HSE06 predicts that the V_{O}–V_{Zn} pair in wurtzite zinc(II) oxide [P6_3mc] (charge +1, spin 1/2, about C1 symmetry, nucleus: Zn with 4 O at 1.93 to 2.00 Å, 2.0 Å from the atom with the most spin, the higher in isotropic coupling's size of 2 such) (remark: the isotropic part lacks core polarization) has a ⁶⁷Zn HFC tensor eigenvalue of least magnitude of -14.0 MHz, a ⁶⁷Zn principal hyperfine coupling constant (intermediate in magnitude) of -20.7 MHz and a ⁶⁷Zn principal hyperfine coupling constant (largest in magnitude) of -21.5 MHz.